First-principles data

compound & space group & theory & result \\
\hline
monoclinic CoNi3Ca4Si8O24 & P2 & r2SCAN+U & elastic tensor component C46 -0.7 GPa \\
triclinic TiInK2Br6 & P-1 & r2SCAN+U+rVV10 shifted to the HSE06 gap & calculated absorption onset energy minus bandgap 0.07 eV; direct absorption onset at α = 10 μm⁻¹ 2.50 eV; α_dir(589 nm) 0.00 per μm; ideal PCE at 0.5 μm absorber thickness (direct transitions only) 13.9 % \\
monoclinic CaRuP2O8 & C2/m & r2SCAN meta-GGA & modulus of the ruthenium nuclear quadrupole coupling e²Qq/h 190 MHz; frequency of the uppermost Ru NQR line 52.1 MHz; EFG V_zz (P) -3.12 ×10²¹ V/m²; P quadrupolar asymmetry parameter η_Q 0.25 \\
monoclinic TiSc2Na2S6 & C2/m & r2SCAN meta-GGA & shortest Ti–S distance 2.45 Å; shortest Sc–S distance 2.57 Å; shortest Na–S distance 2.84 Å \\